1. ordered Na$_{0.5}$Li$_{1.5}$BF$_{5}$ (#12): r2SCAN+D3(BJ) (remark: doubtful: it includes the strain energy of another functional's geometry) energy of mixing from Li2BF5 and Na2BF5 in the I41/amd structure 4.425 meV/atom